| Crystal | Space group | System | Functional | Remark | Result |
|---|---|---|---|---|---|
| Ge2Si7C | R3m | (11-20) surface, 3.7 Å film | sX-LDA | doubtful: this k-mesh is coarse for a metal | ionization potential 5.0 eV |
| BaIrNiZn | R3m, #160 | Au(Zn), 1 in 8 | r²SCAN-L | doubtful: it includes the strain energy of another functional's geometry | substitution energy 0.3 eV |
| BeO | P42/mnm, #136 | Ge(Be), 1 in 16 | TPSS | doubtful: it includes the strain energy of another functional's geometry | substitution energy 6.8 eV |
| Mg2RuH4 | Cmcm, #63 | Sr(Mg), 1 in 16 | r²SCAN0 | - | theoretical widest gap near the Fermi level 2.443 eV; theoretical gap between filled and empty levels 2.443 eV |
| CeCoSi | P4/nmm, #129 | Co(Si) (q = 0), 24-atom cell | GGA-PBEsol | - | mean outward shift of the defect site's first shell of neighbours -0.036 Å; largest shift of a host atom 0.135 Å |
| HfMn2Al4 | I4/mmm, #139 | - | GGA-PBEsol | - | volume 15 Å³/atom |
| ordered AgIn0.5Al0.5Te2 | I-4, #82 | - | HSE06 hybrid DFT | - | theoretical widest gap near the Fermi level 1.559 eV; theoretical gap between filled and empty levels 1.559 eV |
| ScIr2In | P4/mmm, #123 | Au(Ir), 1 in 16 | r2SCAN meta-GGA | - | substitution energy 0.5 eV |
| Sc3Ru2PdIn3 | P-62m | (10-10) surface, 13.2 Å film | r2SCAN meta-GGA | - | density of states within about 0.2 eV of the Fermi level 0.744 states/eV per atom |
| V2SiO5 | I41/amd, #141 | - | GGA-PBEsol | doubtful: the moment doesn't fit the electron count, so bands are partly filled on this k-mesh | density of states within about 0.4 eV of the Fermi level 0.609 states/eV per atom; spin polarisation near the Fermi level 77.61 %; largest spin moment on one atom 1.387 μB |
| Ca2IrB | R3m, #160 | Ga(B), 1 in 13 | PET-MAD-S 1.6 (machine-learned potential) | - | substitution energy -0.7 eV |
| Pd2Ni | I4/mmm, #139 | - | optB88-vdW | - | magnetic moment 0.5 μB/atom |